Computed values

ordered HfTe0.25Se1.5S0.25 (P3m1)
functional: rev-vdW-DF2
effective mass of electrons: 0.50 m0

Zr2AlN (P6_3/mmc), O_N, doped with 25% oxygen
functional: PBE
unit-cell parameter a: 3.234 Å
c: 14.51 Å
⟨dNN⟩ (dopant site, 6-fold coordination): 2.324 Å
lattice volume change on a per-atom basis: -0.352 %

Na2AgIn3S6 (C2/m)
functional: PBEsol
Na–neighbour distance averaged over the 6 closest atoms: 2.833 Å
Ag–neighbour distance averaged over the 6 closest atoms: 2.770 Å

CoAu(110) surface (P4/mmm), slab thickness = 5.9 Å
functional: PBE
E_vac − EF: 4.9 eV

orthorhombic calcium bromide(001) surface, slab thickness = 10.8 Å
functional: PBE+D3(BJ)
IP: 6.3 eV

ordered Ga0.8Al0.2As(100) surface (I-4), slab thickness = 9.1 Å
functional: PET-MAD-S 1.6+D3(BJ) (machine-learned potential)
surface energy per unit area: 1.3 J m-2

TiNbVTaO8 (Pm)
functional: SCAN
total magnetic moment per atom: 0.3 μB per atom

Al6NP2As3 (Cm)
functional: r2SCAN
calculated energy gap: 0.7 eV

ordered Al4Sb0.5As2.5Bi (I-42m)
functional: PW91
remark: doubtful: it includes the strain energy of another functional's geometry
enthalpy of formation: -0.3 eV per atom

α-molybdenum diboride(11-20) surface (P6/mmm), slab thickness = 13.6 Å
functional: r2SCAN+rVV10
remark: doubtful: it includes the strain energy of another functional's geometry
surface energy per unit area: 2.5 J m-2

ordered Ga0.6Al0.4As(100) surface (Imm2), slab thickness = 8.1 Å
functional: RPBE
remark: doubtful: it includes the strain energy of another functional's geometry
surface energy per unit area: 0.5 J m-2

tetragonal hafnia(100) surface, slab thickness = 10.8 Å
functional: WC
IP: 5.8 eV

Ti6C5N (C2/m)
functional: LDA
electronic density of states near the Fermi level (within about 0.4 eV): 0.199 states/eV per atom
shear modulus (VRH average): 214.6 GPa
VRH-averaged elastic modulus E: 516.5 GPa

YScInN3 (I4mm), V_N⁰ (next to 4 In, 1 Sc and 1 Y), supercell size: 30 atoms, reference: pure elements
functional: LDA
remark: doubtful: it includes the strain energy of another functional's geometry
energy of formation: 2.1 eV

MgCdS2 (P3m1), neutral Mg vacancy, 36-atom cell
functional: r2SCAN
mean radial displacement of the defect's first coordination shell (positive outward): 0.066 Å
largest displacement of a host atom: 0.132 Å

MoAg (P21/m), (010) surface, 10.2 Å film
functional: PBEsol
E_vac − EF: 4.6 eV